Simulation summary

At the RPA@r²SCAN level, Zn2Ge (Fm-3m) shows a ΔHf of 0.07 eV atom⁻¹. At the LDA level, Mn3Cd3Se4Te2 (P3m1) (remark: not the ground state; doubtful: it includes the strain energy of another functional's geometry) shows a ΔHf of -0.08 eV atom⁻¹. At the PBEsol level, CdAuCuGeS3Te (P1) shows a ΔHf of -0.26 eV atom⁻¹. According to PBEsol, PdSr2 (Fm-3m) has a ΔHf of -0.39 eV atom⁻¹. At the PBEsol level, Pb3Ca2O8 (C2/m) shows a ΔHf of -1.61 eV atom⁻¹. At the HSE06 level, GaCsSe2 (C2/c) (remark: doubtful: it includes the strain energy of another functional's geometry) shows a ΔHf of -1.12 eV atom⁻¹. At the LAK level, CuAg2KO2 (I4/mmm) (remark: doubtful: it includes the strain energy of another functional's geometry) shows a ΔHf of -0.64 eV atom⁻¹. At the PBEsol level, KGaGeSe2S2 (C2) shows a ΔHf of -0.68 eV atom⁻¹. According to PET-MAD-S 1.6 (machine-learned potential), ordered K0.5Li2.5H2At (C222) has a ΔHf of -0.60 eV atom⁻¹. At the PBEsol+D3(BJ) level, ordered Ga0.25Al0.75P0.25As0.75 (Cm) (remark: doubtful: it includes the strain energy of another functional's geometry) shows a ΔHf of -0.36 eV atom⁻¹. At the rSCAN level, Pt4P3N5 (R3) (remark: doubtful: it includes the strain energy of another functional's geometry) shows a ΔHf of -0.10 eV atom⁻¹. According to PET-OMAD-S (machine-learned potential), Au2PtPd3Hf2 (C222) has a ΔHf of -0.80 eV atom⁻¹. At the r²SCAN+rVV10 level, ScZn2SbS5O (P1) shows a ΔHf of -1.10 eV atom⁻¹. According to HSE06, GaBaSr2 (P4mm) has a ΔHf of -0.19 eV atom⁻¹. At the LDA level, La6As2PSb3 (C2/m) (remark: doubtful: it includes the strain energy of another functional's geometry) shows a ΔHf of -1.38 eV atom⁻¹. According to MACE-MPA-0+D3(BJ) (machine-learned potential), Sn2TiS3Se3 (R3) has a ΔHf of -0.69 eV atom⁻¹. At the LDA level, GaIn2Au3O6 (C2/m) (remark: doubtful: it includes the strain energy of another functional's geometry) shows a ΔHf of -1.31 eV atom⁻¹. At the PET-OMAD-S (machine-learned potential) level, La10PN (P2/m) shows a ΔHf of -0.46 eV atom⁻¹. According to PBEsol, ordered MoS1.5Se0.5 (Imm2) has a ΔHf of -0.70 eV atom⁻¹. At the r²SCAN level, NbZrSe4 (P2/m) (remark: doubtful: it includes the strain energy of another functional's geometry) shows a ΔHf of -1.23 eV atom⁻¹. At the r²SCAN level, AlRu4Nb3 (I4/mmm) shows a ΔHf of -0.49 eV atom⁻¹. At the LAK level, BAlPSb (R3m) shows a ΔHf of -0.17 eV atom⁻¹. At the LAK level, Zn2Be (I4/mmm) shows a ΔHf of 0.19 eV atom⁻¹. According to HSE06, CsPS2 (R-3m) has a ΔHf of -0.22 eV atom⁻¹. According to PBEsol, Ta3NaRb2O9 (P-3m1) has a ΔHf of -2.66 eV atom⁻¹. According to HSE06, ordered Cd0.6Zn0.4Se0.4S0.4Te0.2 (Imm2) has a ΔHf of -0.76 eV atom⁻¹. At the MACE-MPA-0 (machine-learned potential) level, Zr8FeNi3 (P422) shows a ΔHf of -0.28 eV atom⁻¹. According to r²SCAN, AgMgKTe2 (I-4m2) has a ΔHf of -0.90 eV atom⁻¹. At the HSE06 level, Na3CrH6 (R-3) shows a ΔHf of -0.23 eV atom⁻¹. At the PBEsol level, stranskiite (Zn2CuAs2O8) shows a ΔHf of -1.25 eV atom⁻¹. At the LDA level, Cu3Ir4 (R3) (remark: doubtful: it includes the strain energy of another functional's geometry) shows a ΔHf of 0.15 eV atom⁻¹. According to HSE06, ordered Mo2Si0.75Ge0.25 (P422) has a ΔHf of -0.20 eV atom⁻¹.